Computed values

hexagonal MoS$_{2}$(0001) on a LaCuOS(001) substrate / r²SCAN+rVV10 / work of separation 0.796 J/m² / shortest distance across 2.19 Å / interface dipole 0.158 eV
Ni(110) on a SrGd$_{2}$O$_{4}$(001) substrate / r²SCAN+rVV10 (remark: this method failed a lab check: work of separation) / work of separation 1.53 J/m²
VTc(111) on a GdNbO$_{4}$(010) substrate / r²SCAN+rVV10 / shortest distance across 1.82 Å / interface dipole 0.115 eV
KErS$_{2}$(0001)/MgI$_{2}$(0001) / r²SCAN+rVV10 with HSE06 band edges (remark: 4f levels left out) / valence offset (film less substrate) 3.54 eV / conduction offset (film less substrate) 2.60 eV
R-3m NaLuS2(10-14) on F-43m GaAs(100), fit 2 / r²SCAN+rVV10 with HSE06 band edges / valence offset (film less substrate) -2.00 eV / conduction offset (film less substrate) -0.0623 eV
P63/mmc WS2(0001) on R-3m B6As(01-12) / r²SCAN+rVV10 with HSE06 band edges / valence offset (film less substrate) 1.80 eV / conduction offset (film less substrate) -0.0857 eV
hexagonal Ga1 Pt1 Zr1 (P$\bar{6}$2c, no. 190) / r2SCAN meta-GGA / formation energy -1.08 eV per atom
V3SiC (Cmcm) / r2SCAN meta-GGA / volume 11.4 Å³ per atom
vertical SnSe$_{2}$/MoTe$_{2}$ heterostructure of monolayers / HSE06 with r²SCAN's spin-orbit shift (remark: unreliable, as it has next to no gap) / theoretical lower sheet's gap 1.37 eV / theoretical upper sheet's gap 1.45 eV
monoclinic Cu1 Nb1 Te2 (P2$_{1}$/m, no. 11) / r2SCAN meta-GGA / magnetic moment 0.00 μB per atom
LiF(100)/c-BN(110) / r²SCAN+rVV10 with HSE06 band edges / valence offset (film less substrate) -2.74 eV / conduction offset (film less substrate) 3.31 eV
AgYTe$_{2}$(100)/SnSe(100) (Pnma) / r²SCAN+rVV10 with HSE06 band edges / valence offset (film less substrate) -1.08 eV / conduction offset (film less substrate) -0.628 eV
Ge(110) on a Mg$_{2}$NF(001) substrate, coincidence cell 3 / r²SCAN+rVV10 / work of separation 0.743 J/m² / shortest distance across 2.04 Å / interface dipole 1.91 eV
Al(111) deposited on rhombohedral Al$_{2}$O$_{3}$(11$\bar{2}$3), coincidence cell 2 / r²SCAN+rVV10 with HSE06 band edges (remark: this method failed a lab check: a barrier's change between two metals on one substrate) / electron barrier 3.20 eV / hole barrier 5.00 eV; vs experiment: Al on Al2O3: Schottky barrier for electrons = 1.92 eV (film, interface of oxide with deposited Al counterelectrode, internal photoemission)
I41/amd Sn(100) on Fd-3m MgCu2(111), fit 4 / r²SCAN+rVV10 / work of separation 1.95 J/m² / shortest distance across 2.56 Å / contact potential -0.411 eV
Li$_{2}$S(110) on a Sr$_{2}$Ta$_{2}$O$_{7}$(010) substrate, coincidence cell 2 / r²SCAN+rVV10 / work of separation 0.570 J/m² / shortest distance across 1.92 Å / interface dipole 0.494 eV